Computed values

When F6PuRb (space group R-3, no. 148) is calculated with r2SCAN, the NN Pu–F separation is 2.06 Å and the NN Rb–F separation is 2.95 Å.
When C9H11BrN2O4 (space group P21, no. 4) is calculated with r²SCAN+rVV10, the NN H–O separation is 1.00 Å, the NN H–N separation is 1.03 Å, the NN C–H separation is 1.08 Å, the NN C–O separation is 1.21 Å, the NN O–N separation is 1.23 Å and the shortest C–C distance is 1.38 Å.
We ran r2SCAN on Ir3PtSc2Si4 (space group P-4m2, no. 115) and found that its NN Ir–Si separation is 2.30 Å, its NN Pt–Si separation is 2.42 Å and its NN Sc–Ir separation is 3.02 Å.
We ran r2SCAN on C4Dy4Ni13 (space group Cmmm, no. 65) and found that its shortest C–C distance is 1.36 Å, its NN Ni–C separation is 1.86 Å, its shortest Ni–Ni distance is 2.39 Å and its NN Dy–Ni separation is 2.61 Å.
When Fe6Ni5Cu (space group Cmmm) is calculated with r2SCAN, the shortest Fe–Fe distance is 2.49 Å, the NN Fe–Ni separation is 2.50 Å and the NN Ni–Cu separation is 2.50 Å.
We ran r²SCAN+rVV10 on C11H13N3O9Zn (space group P-1, no. 2) and found that its NN H–O separation is 0.98 Å, its NN N–H separation is 1.03 Å, its NN H–C separation is 1.08 Å, its NN C–O separation is 1.23 Å, its NN N–C separation is 1.31 Å and its shortest C–C distance is 1.39 Å.
When Au5GaMn (space group Cmcm, no. 63) is calculated with r2SCAN, the NN Au–Ga separation is 2.45 Å and the NN Mn–Au separation is 2.75 Å.
We ran r2SCAN on BaLi2MgO8P2 (space group P-3, no. 147) and found that its NN P–O separation is 1.54 Å, its NN Li–O separation is 1.97 Å, its NN Mg–O separation is 2.11 Å and its NN Ba–O separation is 2.82 Å.